Computed values

Crystal, Space group, System, Theory, Remark, Result
Al2GaB2P5, Cm, +3% uniaxial deformation along [010], DFT-r2SCAN, -, elastic strain energy 8.090 meV/atom; tension-positive uniaxial stress 5.057 GPa
cubic sodium antimonide, -, "+1% strain along the [001] axis, no transverse cell relaxation", DFT-r2SCAN, -, elastic strain energy 0.121 meV/atom; tension-positive uniaxial stress 0.224 GPa
In2Al2PAs3, R3m, shear strain of +3.38% between the [1-100] and [11-20] directions, DFT (LDA), -, elastic strain energy 3.402 meV/atom; τ_shear 1.317 GPa
wurtzite zinc sulfide, -, shear strain of +1.5% between the [0001] and [1-100] directions, Stillinger-Weber (force field), -, elastic strain energy 0.284 meV/atom; τ_shear 0.309 GPa
Cd5Se3Te2, R3m, "+1.5% uniaxial strain along [0001], other dimensions held", DFT-r2SCAN, -, elastic strain energy 1.654 meV/atom; tension-positive uniaxial stress 1.114 GPa
Ti3Pt, Pm-3n, "+2% (111) biaxial strain, out-of-plane dimension fixed", PET-OMAD-S (machine-learned potential), -, "elastic strain energy 12.85 meV/atom; average in-plane normal stress (+ tensile, − compressive) 6.410 GPa"
MgSe (magnesium selenide), R3m, "+3% strain along the [1-100] axis, no transverse cell relaxation", DFT-PBEsol, -, elastic strain energy 5.009 meV/atom; tension-positive uniaxial stress 2.027 GPa
MgLaCu2, Fm-3m, "+3.6% (111) biaxial strain, out-of-plane dimension fixed", r2SCAN+SOC, doubtful, elastic strain energy 16.76 meV/atom